Computed values

r2SCAN+D3(BJ)-ATM gives the neutral Al_Cu defect (next to 8 Cu) in beta1-Cu3Al (32-atom simulation cell, Al-rich chemical potentials) a defect formation energy of -0.6 eV.
PBEsol predicts that the neutral V_Sc defect (site 1 of 2) in Sc4AlN5 in C2/m, No. 12 (relative to the pure elements, supercell of 30 atoms) (remark: doubtful) has a defect formation energy of 9.4 eV.
SevenNet-0+D3(BJ) (machine-learned potential) gives the neutral V_Ga defect in GaAlP2 in P-4m2, No. 115 (relative to the pure elements, supercell of 32 atoms) a defect formation energy of 2.9 eV.
BLYP gives the neutral Vac_Tl defect in TlVC2 in R3m, No. 160 (relative to the pure elements, supercell of 28 atoms) (remark: doubtful: it includes the strain energy of another functional's geometry) a defect formation energy of 1.5 eV.
PBEsol+D3(BJ) gives the neutral V_Br defect in BeBr2 (beryllium dibromide) in Ibam, No. 72 (30-atom simulation cell, Br-rich chemical potentials) (remark: doubtful: it includes the strain energy of another functional's geometry) a defect formation energy of 4.1 eV.
PBEsol gives the neutral H_i defect in HfTi4N5 in R-3m, No. 166 (relative to the pure elements, supercell of 40 atoms) a defect formation energy of 1.9 eV.
PET-MAD-S 1.6 (machine-learned potential) predicts that the neutral As_Sb defect in In3AsSb2 in Cm, No. 8 (30-atom supercell at +2.25% equibiaxial strain parallel to (001), pure elements as reservoirs) has a defect formation energy of -0.1 eV.
MACE-MPA-0+D3(BJ) (machine-learned potential) predicts that the neutral V_Ni defect in hexagonal perovskite rubidium nickel trichloride (relative to the pure elements, supercell of 30 atoms) has a defect formation energy of 1.4 eV.
LDA predicts that the neutral V_Si defect (site 1 of 3) in Ge3Si in Cm, No. 8 (36-atom simulation cell, Ge-rich chemical potentials) (remark: doubtful: it includes the strain energy of another functional's geometry) has a defect formation energy of 2.4 eV.
MACE-MPA-0 (machine-learned potential) predicts that the neutral V_B defect (site 2 of 2) in FeNiB2 in Amm2, No. 38 (relative to the pure elements, supercell of 24 atoms) has a defect formation energy of 0.4 eV.
SevenNet-l3i5 (machine-learned potential) predicts that the neutral V_In defect (site 2 of 2) in Sc4In3N7 in C2/m, No. 12 (relative to the pure elements, supercell of 28 atoms) has a defect formation energy of 2.5 eV.
vdW-DF-cx gives the neutral V_Sc defect (site 1 of 3) in B-type scandium(III) oxide (30-atom simulation cell, O-rich chemical potentials) (remark: doubtful: it includes the strain energy of another functional's geometry) a defect formation energy of 3.8 eV.
SevenNet-0 (machine-learned potential) gives the neutral V_O defect (site 6 of 6) in MgZnO2 in P3m1, No. 156 (relative to the pure elements, supercell of 36 atoms) a defect formation energy of 4.9 eV.
LDA gives a neutral Sr-on-Sn antisite in SrAg2Sn2 in I4/mmm (25-atom cell, from the pure elements) a defect formation energy of 0.9 eV.
PBEsol predicts that the neutral V_C defect (next to 3 Nb and 3 Zr) in ZrNb3C2N2 in P3m1, No. 156 (relative to the pure elements, supercell of 32 atoms) has a defect formation energy of 1.5 eV.
PBEsol predicts that the neutral S_i defect in Pt3S2Se4 in C2/m, No. 12 (relative to the pure elements, supercell of 27 atoms) has a defect formation energy of 2.7 eV.
r²SCAN predicts that a neutral Ni-on-Si antisite (site 1 of 5) in Co4NiSi10 in C2/m (45-atom cell, from the pure elements) (remark: doubtful: it includes the strain energy of another functional's geometry) has a defect formation energy of 1.2 eV.
PBE gives the neutral V_Mg defect in Mg (magnesium metal) in Fm-3m, No. 225 (relative to the pure elements, supercell of 27 atoms) (remark: doubtful: it includes the strain energy of another functional's geometry) a defect formation energy of 1.0 eV. Experimentally, Mg (P63/mmc) has a vacancy formation energy of 0.89 eV (single-vacancy assignment uncertain).
PBE gives a neutral Au vacancy (site 2 of 2) in Au2SnS3 in Cc (36-atom cell, from the pure elements) a defect formation energy of 1.1 eV.
r2SCAN+D3(BJ) predicts that the neutral V_Cl defect in CdI2-type magnesium dichloride (27-atom supercell at +1% equibiaxial strain parallel to (0001), Mg-rich growth conditions) has a defect formation energy of 1.7 eV.
r²SCAN gives the neutral O_i defect in monoclinic hafnium dioxide in P2_1/c, No. 14 (24-atom simulation cell, O-rich chemical potentials) (remark: doubtful: it includes the strain energy of another functional's geometry) a defect formation energy of 1.8 eV.
r²SCAN gives the neutral Vac_Pt defect (next to 2 Pt, 5 Si and 3 V) in VPt2Si3 in Pmc2_1, No. 26 (relative to the pure elements, supercell of 24 atoms) (remark: doubtful: it includes the strain energy of another functional's geometry) a defect formation energy of 2.7 eV.
optB88-vdW predicts that the neutral As_i defect in Sb3As in R-3m, No. 166 (32-atom supercell at +1.5% equibiaxial strain parallel to (0001), As-rich growth conditions) (remark: doubtful: it includes the strain energy of another functional's geometry) has a defect formation energy of 1.9 eV.
PBE gives the neutral V_O defect in cubic spinel cadmium indium oxide (relative to the pure elements, supercell of 28 atoms) a defect formation energy of 3.5 eV.
SevenNet-l3i5+D3(BJ) (machine-learned potential) predicts that the neutral Al_i defect in GaAlN2 in Cm, No. 8 (relative to the pure elements, supercell of 36 atoms) has a defect formation energy of 6.1 eV.
PBE+D3(BJ) gives the neutral Te_Se defect in Zn3SeTe2 in Cmc2_1, No. 36 (relative to the pure elements, supercell of 24 atoms) (remark: doubtful: it includes the strain energy of another functional's geometry) a defect formation energy of 0.5 eV.
PBE gives the neutral V_Al defect (site 2 of 2) in Ga3Al2As5 in R3m, No. 160 (relative to the pure elements, supercell of 40 atoms) a defect formation energy of 3.6 eV.
PBEsol predicts that a neutral Pd interstitial in MnP-type PdSi in Pnma (32-atom cell, Si-rich) has a defect formation energy of 2.5 eV.
MACE-MPA-0 (machine-learned potential) gives the neutral V_Mo defect in TiMo in Cmmm, No. 65 (32-atom simulation cell, Mo-rich chemical potentials) a defect formation energy of 2.9 eV.
PET-OMat-S (machine-learned potential) predicts that the neutral Vac_V defect in MoVS4 in P-6m2, No. 187 (relative to the pure elements, supercell of 24 atoms) (remark: doubtful: it includes the strain energy of another functional's geometry) has a defect formation energy of 5.3 eV.
PBE gives the neutral V_Al defect (next to 6 Al, 4 Pt and 4 Ru) in Ru2Pt2NiAl5 in P4mm, No. 99 (relative to the pure elements, supercell of 40 atoms) a defect formation energy of 3.0 eV.
PBEsol predicts that a neutral As interstitial in LaOs4As12 in Im-3 (34-atom cell, from the pure elements) has a defect formation energy of 2.6 eV.